Simulation summary

We ran MACE-MPA-0 (machine-learned potential) on HfZrPtCo [F-43m] (remark: without LO-TO splitting) and found that its highest Γ-point phonon frequency is 168 cm-1. When Co2AgCu [P4mm] is calculated with r2SCAN (remark: without LO-TO splitting), the highest Γ-point phonon frequency is 255 cm-1.